{"compound": "NbO(AsO4)", "space_group": "P4/n, no. 85", "method": "r²SCAN0", "calculated band gap [eV]": 6.24}
{"compound": "Mn4BBi2", "space_group": "I4/m, no. 87", "method": "r²SCAN", "remark": "the magnetic order is undecided", "net magnetic moment [μB/atom]": 0.00}
{"compound": "Ge7Si9", "space_group": "P1", "system": "(001) surface", "method": "r²SCAN", "surface energy [J/m2]": 1.30}
{"compound": "Mg4CdS5", "space_group": "C2/m, no. 12", "method": "r²SCAN+rVV10", "density [g/cm³]": 3.42, "energy above competing phases [meV/atom]": 23, "cohesive energy [eV/atom]": 3.88}
{"compound": "Be2TiO4", "space_group": "R-3, no. 148", "method": "r²SCAN", "electron self-trapping energy [eV]": 0.89, "depth of the self-trapped electron's level [eV]": 1.96, "depth of the level of an electron self-trapped on Ti [eV]": 1.96}
{"compound": "Sr12Ga4Al10O32Te", "space_group": "I-4, no. 82", "system": "(121) surface", "method": "r²SCAN", "remark": "may be polar", "surface energy [J/m2]": 1.13}
{"compound": "YCuI4", "space_group": "P4/nbm", "system": "(001) surface", "method": "r²SCAN+D4", "surface energy [J/m2]": 0.08}
{"compound": "BaVO2(SeO3)F", "space_group": "Pbca, no. 61", "method": "r²SCAN", "shear modulus [GPa]": 24, "Young's modulus [GPa]": 61}